crystal, space group, theory, X-ray absorption cross section at the first maximum of the nitrogen K edge from the Bethe–Salpeter equation [Mb]
HCN, Imm2, the Bethe-Salpeter equation for an X-ray absorption spectrum (on r2SCAN's bands), 10.543
nitryl hexafluorobromate, No. 12, the Bethe-Salpeter equation for an X-ray absorption spectrum (on r2SCAN's bands), 15.33